Calculated properties

According to PBEsol, ScHg₂AgSe₂S₂ in P1 has a ΔE_f of -0.61 eV atom⁻¹. At the r2SCAN level, VMnCo₄S₈ in R3m (remark: doubtful: it includes the strain energy of another functional's geometry) shows a ΔE_f of -0.56 eV atom⁻¹. At the r2SCAN level, Mo₂ZrS₈ in P3̄m1 (remark: doubtful: it includes the strain energy of another functional's geometry) shows a ΔE_f of -0.62 eV atom⁻¹. According to rev-vdW-DF2, AuSnBi in I4mm has a ΔE_f of -0.03 eV atom⁻¹.